First-principles data

- TaNi6Al (space group P63/mmc): PBE cell length a 5.114 angstrom, unit-cell edge length c 8.296 angstrom; vs experiment: a = 5.122 Å (hexagonal D0_24, polycrystal, phase within multiphase Ni-Al-Ta alloy, composition near nominal, X-ray diffraction)